DFT results

Calculations on TiCs₂Br₆ in Fm3̄m, no. 225 with r2SCAN+rVV10 yield an energy of formation of -1.8 eV per atom. In experiments on TiCs2Br6 (Fm-3m), the formation enthalpy is -1553 kJ/mol.